Calculated properties

Nb9Ba4O16 (I4/mmm, no. 139); DFT-r2SCAN; volume per atom 13.9 Å³ per atom
GdCu31O48 (R3); r2SCAN+U; max. atomic moment 6.75 Bohr magnetons; magnetisation μ0M 0.08 T
Ti3Co4Be7Si (Fm-3m), (211) surface, no spin; DFT-r2SCAN; specific surface energy 2.78 J m⁻²
TiTa3Si2 (Cmmm); DFT-r2SCAN; ΔEf -0.66 eV atom⁻¹
CsIn4As3Se2 (P42/mmc); G0W0@r2SCAN (with r2SCAN's spin-orbit coupling added); calculated minimum direct band gap (G0W0+SOC) 1.03 eV; calculated offset of the smallest direct gap above the band gap in G0W0 with SOC 0.00 eV
Bi2Ca6S9 (C2/c, no. 15); DFT-r2SCAN; ε_elec from r2SCAN 6.29
CdBON (R-3c, no. 167); DFT-r2SCAN; shear modulus of elasticity 31 GPa; Young's modulus 85 GPa
Th5LaCs2O11N (Pm, no. 6); DFT-HSE06; net magnetization 0.00 μB/atom
CoSn3Br3 (P21/m); r2SCAN+rVV10; volume per atom 25.9 Å³ per atom
Sc6B8NF (R3m); DFT-r2SCAN; theoretical density 3.73 g/cc; E_coh 6.22 eV atom⁻¹; DOS at the Fermi level 0.304 per eV per atom
CaBiZnO6As (Pnma, no. 62), ion: O, by: vacancy, directions: 1; r2SCAN (on a learned potential's structures, which DFT didn't relax again where its forces were small, with any size correction from that potential's own relaxations) (remark: here with no correction for the supercell's size); Em(V_O) along the lowest-barrier path 0.37 eV
Fe4Mg11O15 (Immm, no. 71); DFT-HSE06; calculated smallest valence-to-conduction band separation at the same k-point 3.46 eV
InCa4TlLi2O8 (P4mm, no. 99); r2SCAN+rVV10; theoretical density 5.07 g/cc; energy relative to the most stable decomposition products 85 meV atom⁻¹; E_coh 4.88 eV atom⁻¹
Ca2Na2SiTe (R-3m, no. 166), (01-12) surface plane, slab: large; the study of adsorption in HSE06+D4 (starting from r2SCAN+rVV10's structures) (remark: at this coverage); adsorption energy ΔE_H calculated with HSE06+D4 0.35 eV
Ti4Au2SiC2 (R3m); DFT-r2SCAN; theoretical density 8.47 g/cc; energy relative to the most stable decomposition products 94 meV atom⁻¹; E_coh 5.74 eV atom⁻¹; DOS at the Fermi level 0.43 per eV per atom
CuAs2O4 (P4_2/mbc, no. 135); r2SCAN+U; ΔEf -1.22 eV atom⁻¹